Simulation summary

compound & space group & system & functional & remark & result \\
\hline
Al1 Ta1 Zn2 & P4/mmm & - & DFT-r2SCAN & - & formation enthalpy -0.21 eV/atom \\
CuBe2BS4 & I-4 & carriers: electrons & PBEsol, with HSE06's band energies & - & electron mobility μ$_{e}$ along the most favorable axis, from full electron–phonon matrix elements 410 cm²/(V s); μ$_{e}$ ⊥ c (tetragonal, trigonal or hexagonal) 400 cm²/(V s); μ$_{e}$ ∥ c in a uniaxial crystal 140 cm²/(V s); n-type weighted mobility μ$_{n}$(m$_{d}$*/m$_{0}$)^(3/2) 200 cm²/(V s); τ$_{m}$ (electrons) 110 fs; magnitude of the Seebeck coefficient at an electron concentration of 10¹⁸ cm⁻³ in that model 400 μV/K \\
C3 Cr1 Hf2 & P6$_{3}$/mmc & - & DFT-r2SCAN & - & mass per unit volume 11.08 g cm⁻³; formation energy ΔE$_{cp}$ relative to the most competing phases 96 meV/atom; atomization energy per atom 7.14 eV/atom; DOS at the Fermi level 0.30 per eV per atom \\
La1 O9 Pb1 Si3 Tl1 & P$\bar{1}$ & temperature: 300 & Boltzmann equation in the hybrid HSE06 & - & average lattice thermal conductivity at 300 K from the Boltzmann transport equation (HSE06) 0.78 W/(m K); HSE06-BTE phonon thermal conductivity at 300 K, minimised over all directions 0.70 W/(m K); ratio of maximum to minimum directional lattice thermal conductivity at 300 K from the Boltzmann transport equation with HSE06 1.24; mode-averaged phonon linewidth normalized by frequency at 300 K with the HSE06 hybrid functional 4.0 %; off-diagonal fraction κ$_{OD}$/κ$_{L}$ at 300 K from phonon Boltzmann transport at the HSE06 level 38.86 % \\
Gd5 O12 Y3 & I2$_{1}$2$_{1}$2$_{1}$ & - & DFT-r2SCAN & the magnetic order is undecided & maximum magnetic moment on an individual atom 6.85 μB; saturation magnetisation μ_0M_s 0.26 T; E(lowest non-FM order) − E(FM) -4 meV per magnetic atom \\
Al3 Mg1 & R$\bar{3}$m & spin-orbit: if heavy & DFT-r2SCAN & - & logarithmic average phonon frequency ω$_{log}$ 24.1 meV; clean-limit λ$_{L}$ (r2SCAN, SOC-corrected where applicable) 24 nm; clean-limit coherence length (r2SCAN, with any SOC correction) 1921 nm; λ × mean-squared phonon energy from r2SCAN (SOC correction included, if any) 316 meV² \\
Ba1 Bi1 Mg2 Sb1 & Pnma & - & DFT-r2SCAN & - & cell volume per atom 32.6 Å^3/atom \\
Al1 Li1 P2 S6 & P$\bar{3}$1c & - & MPB, on r2SCAN with the gap of HSE06 & - & lower wavelength bound of a waveguide's anomalous-dispersion regime 611 nm \\